We ran r2SCAN+U on ZnV2O6 (Pbcn) and found that its crystallographic density Dx is 4.84 g/cc and its energy above the convex hull of competing phases is 9 meV/atom. Experimentally, ZnV2O6 (C2) has a density of 4.38 g/cm³ (single crystal, X-ray density). We ran DFT-r2SCAN on rhombohedral Ba2HgO6Te (R-3, rhombohedral) and found that its crystallographic density Dx is 7.63 g/cc, its energy above the convex hull of competing phases is -9 meV/atom and its E_coh per atom is 4.31 eV/atom. When tetragonal H5Na2Ni (P4/nmm, tetragonal) is calculated with DFT-r2SCAN, the crystallographic density Dx is 2.10 g/cc, the energy above the convex hull of competing phases is 87 meV/atom and the E_coh per atom is 2.48 eV/atom. We ran DFT-r2SCAN on KYMnWO6 (P21) and found that its crystallographic density Dx is 6.16 g/cc, its energy above the convex hull of competing phases is 20 meV/atom and its E_coh per atom is 6.01 eV/atom. When monoclinic CaI4Li2 (C2/m, monoclinic) is calculated with r2SCAN+rVV10, the crystallographic density Dx is 3.73 g/cc, the energy above the convex hull of competing phases is 23 meV/atom and the E_coh per atom is 3.15 eV/atom. When orthorhombic IrOTi3 (Cmcm, orthorhombic) is calculated with DFT-r2SCAN, the crystallographic density Dx is 8.71 g/cc, the energy above the convex hull of competing phases is 0 meV/atom, the E_coh per atom is 6.40 eV/atom and the DOS(EF) is 0.66 per eV per atom. When tetragonal NdTe2 (P4/nmm, tetragonal) is calculated with r2SCAN+rVV10, the crystallographic density Dx is 7.22 g/cc, the energy above the convex hull of competing phases is 12 meV/atom and the DOS(EF) is 0.18 per eV per atom. We ran DFT-r2SCAN on orthorhombic Co2FeY2 (Immm, orthorhombic) and found that its crystallographic density Dx is 6.46 g/cc, its energy above the convex hull of competing phases is 56 meV/atom, its E_coh per atom is 4.55 eV/atom and its DOS(EF) is 0.65 per eV per atom. We ran DFT-r2SCAN on calcium ferrite-type NaO4Rh2 and found that its crystallographic density Dx is 6.64 g/cc, its energy above the convex hull of competing phases is -27 meV/atom, its E_coh per atom is 4.53 eV/atom and its DOS(EF) is 0.16 per eV per atom. When orthorhombic CaNi4P3 (Pnma, orthorhombic) is calculated with DFT-r2SCAN, the crystallographic density Dx is 5.44 g/cc, the energy above the convex hull of competing phases is 56 meV/atom, the E_coh per atom is 4.58 eV/atom and the DOS(EF) is 0.56 per eV per atom. We ran DFT-r2SCAN on LaAu2Si2 (I4/mmm) and found that its crystallographic density Dx is 9.99 g/cc, its energy above the convex hull of competing phases is -34 meV/atom, its E_coh per atom is 4.70 eV/atom and its DOS(EF) is 0.26 per eV per atom. When ScTi2N3 (P-3m1) is calculated with DFT-r2SCAN, the crystallographic density Dx is 5.05 g/cc, the energy above the convex hull of competing phases is 0 meV/atom, the E_coh per atom is 6.65 eV/atom and the DOS(EF) is 0.33 per eV per atom. When monoclinic Hg3SSe2 (Cc, monoclinic) is calculated with r2SCAN+rVV10, the crystallographic density Dx is 7.88 g/cc, the energy above the convex hull of competing phases is 32 meV/atom, the E_coh per atom is 2.00 eV/atom and the DOS(EF) is 0.01 per eV per atom. We ran DFT-r2SCAN on cubic CoFe2Sn (F-43m, cubic) and found that its crystallographic density Dx is 9.03 g/cc, its energy above the convex hull of competing phases is 194 meV/atom, its E_coh per atom is 4.26 eV/atom and its DOS(EF) is 0.91 per eV per atom. When tetragonal As2Pd2Sr (I4/mmm, tetragonal) is calculated with DFT-r2SCAN, the crystallographic density Dx is 7.52 g/cc, the energy above the convex hull of competing phases is 1 meV/atom, the E_coh per atom is 3.99 eV/atom and the DOS(EF) is 0.37 per eV per atom. When L12 MnPt3 (Pm-3m) is calculated with DFT-r2SCAN, the crystallographic density Dx is 17.80 g/cc, the energy above the convex hull of competing phases is -41 meV/atom, the E_coh per atom is 5.58 eV/atom and the DOS(EF) is 0.72 per eV per atom. When cubic MgTe (Fm-3m, cubic) is calculated with DFT-r2SCAN, the crystallographic density Dx is 4.79 g/cc and the E_coh per atom is 2.98 eV/atom. Experiment gives MgTe (phase not stated) a cohesive energy of 132 kcal/mol (four-coordinate structure). Experiment gives MgTe (wurtzite, P63mc) a density of 3.86 g/cm³ (calculated (X-ray) density). When hexagonal Ni2Th (P6/mmm, hexagonal) is calculated with DFT-r2SCAN, the crystallographic density Dx is 10.68 g/cc, the energy above the convex hull of competing phases is 36 meV/atom, the E_coh per atom is 5.45 eV/atom and the DOS(EF) is 1.08 per eV per atom. We ran DFT-PBEsol on trigonal CCrGeV (P-3m1, trigonal) and found that its crystallographic density Dx is 6.96 g/cc, its energy above the convex hull of competing phases is 7 meV/atom and its DOS(EF) is 0.79 per eV per atom. We ran DFT-r2SCAN on Ti3GeN (Cmcm) and found that its crystallographic density Dx is 5.72 g/cc, its energy above the convex hull of competing phases is -36 meV/atom, its E_coh per atom is 5.81 eV/atom and its DOS(EF) is 0.47 per eV per atom. We ran DFT-PBEsol on tetragonal H4HfV2 (I41/a, tetragonal) and found that its crystallographic density Dx is 8.48 g/cc, its energy above the convex hull of competing phases is 10 meV/atom and its DOS(EF) is 0.50 per eV per atom. We ran DFT-r2SCAN on hexagonal TeZr (P-6m2, hexagonal) and found that its crystallographic density Dx is 7.49 g/cc, its energy above the convex hull of competing phases is -26 meV/atom, its E_coh per atom is 5.02 eV/atom and its DOS(EF) is 0.12 per eV per atom. We ran DFT-r2SCAN on tetragonal Be2K2Na4O5 (P42/mnm, tetragonal) and found that its crystallographic density Dx is 2.55 g/cc, its energy above the convex hull of competing phases is -37 meV/atom and its E_coh per atom is 4.07 eV/atom. When CeNi2Sn2 (P4/nmm) is calculated with DFT-r2SCAN, the crystallographic density Dx is 8.27 g/cc, the energy above the convex hull of competing phases is 5 meV/atom, the E_coh per atom is 4.50 eV/atom and the DOS(EF) is 0.65 per eV per atom.